Al2 Co1 Sr1 (Cmcm); PBEsol; formation energy from the elements -0.28 eV/atom
N2 Ta1 Y1 (P3m1), P3m1 atomic arrangement with 38% mixed pairs; MACE-MPA-0 (machine-learned potential); isotropic aggregate V_S 3.596 km s⁻¹; Debye temperature Θ_D from the average sound velocity 517.9 K
C1 F1 N1 (P4/nmm); PET-MAD-S 1.6+D3(BJ) (machine-learned potential) (remark: without LO-TO splitting); highest Γ-point phonon frequency 2417 1/cm
Ge2 Mn1 (C2/m); PBEsol; DOS within ~0.2 eV of E_F 0.591 states/eV per atom; spin polarization near the Fermi level -17.69 %; maximum spin magnetic moment on a single atom 0.235 μ_B
Cd1 Pd2 Pt5 (I4/mmm); SOGGA11; mean atomic volume 15.6 Å3/atom
Hg4 S1 Se2 Te1 (P2/m); PET-OMAD-S (machine-learned potential); mean atomic volume 23.3 Å3/atom
LaSn (Pm-3m); HSE06; DOS within ~0.2 eV of E_F 1.128 states/eV per atom; average v_F 4.844 10⁵ m/s
TiIr2 (I41/amd); r²SCAN; calculated band gap E_g 0.00 eV
CoCuAl (Imma); PBEsol (remark: doubtful); magnetization M 0.37 μ_B/atom
Ca1 Ga1 Pb1 Pt2 (P4/nmm), -1.6% biaxial strain parallel to (001); r²SCAN; DOS within ~0.2 eV of E_F 0.447 states/eV per atom; direction-averaged in-plane stress σ_ip (positive for tension) -1.187 GPa
In4Ga2P5As (P3m1); TM; CBM effective mass 0.06 m0
C10H12N2O8S2 (P-1), +2% biaxial strain parallel to (001); r2SCAN+D3(BJ); calculated band gap E_g 3.81 eV